Calculated properties

Q: What does DFT (r2SCAN) give for MgScV3O8 (Cc)?
A: The largest single-site spin moment (m_max) is 1.680 Bohr magnetons.

Q: What does DFT (r2SCAN) give for LiAuSn2 (No. 164)?
A: The cell parameter a is 4.383 Å, the lattice parameter c is 5.442 Å, the ρ is 8.095 g/cm³, the average nearest-neighbor distance is 2.756 Å, the shortest Li nearest-neighbour distance is 2.721 Å and the longest Li–neighbour distance in the first coordination sphere is 2.963 Å.

Q: What does AM05 give for NbWTi2O8 (No. 6)?
A: The DOS within ~0.4 eV of EF is 0.424 states/eV per atom.

Task: estimate the MACE-MPA-0 (machine-learned potential) result for InLiO (No. 123).
Answer: mean atomic volume 13.6 Å³ per atom